{"compound": "clean W(110)", "system": "surface W atom (bonded to 10 W, and to O of the adsorbate; 0.1 Å above the adsorbate-free surface's top heavy atom; one of 2 alike) beside intact adsorbed CO2, coverage 0.88 per nm²", "method": "r2SCAN+rVV10", "remark": "at best metastable, as a reacted form is lower", "minimum W–W bond length [Å]": 2.70, "max. W-W bond distance [Å]": 3.20, "W(surface)-O(adsorbate) bond distance [Å]": 2.26}
{"compound": "C at the coincidence interface of Mo(110) with O-terminated α-quartz SiO2(0001)", "system": "most stable interstitial site, one solute atom per 1.19 nm², matched at 17:6 surface cells, rotated by 4.7°, SiO2 strained by -0.9% and -4.3%", "method": "r2SCAN", "remark": "not checked against measurements; an idealized interface, with no sites tried inside the SiO2; the partner has distorted", "energy of the segregated solute minus that of the solute on an interstitial site in bulk Mo [eV]": -1.31}